DFT results

| compound | symmetry | system | method | remark | calculated band gap [eV] |
|---|---|---|---|---|---|
| Ni6Pt2CoFe3 | Pm | - | r2SCAN+rVV10 | - | 0.0 |
| GaTi3(001) | Pmmn | 10.2 Å thin film | HSE06 | - | 0.0 |
| CuBSSe(010) | Cc | 7.2 Å thin film | HISS | - | 2.7 |
| PbCaBa(101) | P4/nmm | 8.9 Å thin film | r2SCAN | doubtful: the gap is so narrow that the bands may be crossed or inverted | 0.1 |
| InBi2S4I | C2/m | - | HISS+SOC | - | 1.7 |
| Co2BaO3 | P2/m | - | HSE06 | doubtful | 2.0 |
| GaInAgLa(110) | F-43m | 7.5 Å thin film | HSE12+SOC | - | 0.0 |
| PdMnS2(11-20) | R-3m | 6.2 Å thin film | r2SCAN | - | 0.0 |
| Hf2MnB2 | P4/mbm | (101) surface, 4.4 Å film | HSE06 | - | 0.0 |
| HfNAt | Pmmn | atomically thin sheet, N = 2 layers | r2SCAN+rVV10 | - | 1.5 |
| Hg3BeS4 | P-43m | - | HSE12s | - | 1.5 |
| OsNaOCl4 | C2/m | atomically thin sheet, N = 2 layers | rev-vdW-DF2 | - | 0.0 |